DFT results

Compound; Symmetry; Theory; Compression modulus [GPa]
TaNbTi2N4; Cmmm; PET-MAD-S 1.6 (machine-learned potential); 265
NbHf2C2N; P3m1; PET-OMAD-S (machine-learned potential); 253
antifluorite dirubidium telluride; Fm-3m; DFT-PBEsol; 13
GaY2ScN4; R-3m; DFT-PBEsol; 188